[DFT (r2SCAN)] V_O defect in the interface region of Al2O3 on Ge(001), 0.6 Å on the Al2O3 side of interface 2, the lower Ge(001)/Al2O3 interface, site bonded to 1 Al, 2 Ge (remark: one site in one model; a metastable level in HSE06; includes a wider rearrangement of the stack; not converged with the cell's size; the same calculation in HSE06 missed its lab check): thermodynamic charge-state transition energy (-1/-2) from the top of the germanium valence band = 0.01 eV
[hybrid DFT (HSE06)] Ge vacancy near the HfO2/Ge(001) interface, HfO2/Ge(001) interface 1 at the upper face of the Ge, 7.5 Å deep in Ge, site with Ge coordination number 4 (remark: one site in one model; a nearby site is lower; a lower state of another sort isn't counted; not converged with the cell's size; this method missed its lab check): thermodynamic charge-state transition energy (0/-1) from the top of the germanium valence band = 0.20 eV, trap level depth Ec − Et for the 0/-1 transition, relative to Ec of germanium = 0.47 eV, E(0/-1) − EV, with EV of amorphous HfO2 = 1.99 eV, conduction band minimum of amorphous HfO2 minus the (0/-1) charge transition level = 3.56 eV